Calculated properties

| crystal | symmetry | case | functional | result |
|---|---|---|---|---|
| Bi2O2Te | I4/mmm | (101) surface, 7.6 Å film | PBE+D3(BJ) | surface energy 0.8 J/m2 |
| CuCrTe2 | No. 115 | free-standing 2D crystal, number of layers: 2 | rev-vdW-DF2 | work function 4.7 eV |